formula  symmetry  case  theory  result
Ga3PAs2  P3m1  -  DFT-LDA  calculated widest gap near the Fermi level 0.641 eV; calculated gap between filled and empty levels 0.641 eV
Fe4Co4PtNi  Amm2  (010) slab, slab thickness = 5.4 Å  HSE  work function 4.30 eV